{"formula": "TaMo8", "sg": "I4/mmm", "case": "(110) surface, 13.3 Å film", "xc": "HSE06 hybrid DFT", "work function φ [eV]": 4.54}
{"formula": "L12 PtNi3", "sg": "Pm-3m, cubic", "case": "Si substitutional on Pt (Si_Pt), substituted fraction x = 1/8", "xc": "r2SCAN meta-GGA", "lattice parameter a [Å]": 3.609, "avg. dopant–NN distance (12 neighbors) [Å]": 2.504, "relative change in volume per atom [%]": -1.159}